Computed values

bare Ge(100), with buckled dimers (p(2×2)), Se atom (in HSe; bonded to H, and to Ge of the surface) of reacted H2Se (split into HSe (on Ge) and H (on Ge)), coverage 0.78 per nm²
functional: r2SCAN+rVV10
remark: other products may be lower
length of the Se–H bond: 1.47 Å
Se–Ge(surf) bond length: 2.39 Å
height relative to the topmost heavy atom of the surface before adsorption: 1.8 Å